{"compound": "Sc4Ru2RhIn", "space_group": "R-3m", "method": "DFT (r2SCAN)", "volume [Å3/atom]": 17.7}
{"compound": "RbEuP4O12", "space_group": "P21/c", "method": "DFT (r2SCAN)", "volume [Å3/atom]": 13.8}